Simulation summary

formula, space group, case, theory, remark, total spin magnetic moment of the cell [μB], maximum local spin moment [μB]
triclinic Al₆InGeP₆As₂, "P1, no. 1", middle pair, PBE, doubtful, 0.317, 0.023
hexagonal InGaSeTe, "P6̄m2, no. 187", "Sn_Ga center, under -0.5% of biaxial strain in the (0001) plane (on the ordered crystal's own axes), 1 in 8", PBE+D3(BJ), "doubtful: the moment doesn't fit the electron count, so bands are partly filled on this k-mesh", 0.666, 0.085
trigonal InGaS₂, "P3̄m1, no. 164", "As_S center (next to 3 Ga), 25% As", HSEsol, doubtful, 0.280, 0.090
orthorhombic BaSi₆N₈, "Imm2, no. 44", "S_N center (site 3 of 3), 1 in 16", LAK, -, 1.001, 0.026
rhombohedral ScInGa₂O₆, "R3, no. 146", "N_O center (site 2 of 2), 16.7% N", PBEsol, -, 1, 0.519
wurtzite InN, P63mc, "neutral In vacancy, 36-atom cell", PBE, -, 3.074, 0.556
tetragonal scheelite bismuth vanadate, -, "Ge_Bi center, 1 in 4", r2SCAN+rVV10, -, 1, 0.142
HgTeWO6, P-421m, "V substituting for Te, 1 in 4", PBE, -, 0.999, 0.737
monoclinic Cs₂HgS₂, "P2₁/c, no. 14", "Al_Hg center, 1 in 6", r2SCAN, -, 1, 0.095
H2CdGeO4, Pm, "neutral H vacancy (site 2 of 2), 32-atom cell", vdW-DF-cx, -, 0.972, 0.279
Mg3Zn2O5, R-3m, "N substituting for O (site 1 of 3), 1 in 20", PBE, -, 1, 0.442
rhombohedral La₃FeO₆, "R3, no. 146", "P_O center (next to 1 Fe and 3 La), 1 in 18", r2SCAN, -, 14, 3.783